Simulation summary

Calculations on the aqueous HF + H3PO4 etch step that breaks the Si-O bond of the SiO2 model cluster Si(OSiH3)3-OSiH3 (microsolvated by 3 additional H2O, c(preassociated etchant) = 1 mol/L, associative path) with ωB97M-V/SMD//B3LYP-D4 (remark: this method missed its lab check) yield a product complex (PC) electronic energy relative to infinitely separated reactants of -53.2 kJ mol⁻¹.